Computed values

SevenNet-0 (machine-learned potential) predicts that Cr2V (space group C2/m) (remark: doubtful: it relaxed to a cell whose proportions differ from the given one's by over 8%) has a volume of 12.2 Å^3/atom.
HSE06+D3(BJ) predicts that MoV2Te6 (space group C2/m) has a volume of 22.6 Å^3/atom.
hybrid DFT (HSE06) predicts that NiRu2W (space group I4/mmm) has a volume of 13.2 Å^3/atom.
DFT (PBEsol) gives CsBe4P3 (space group P4/mmm) a volume of 16.5 Å^3/atom.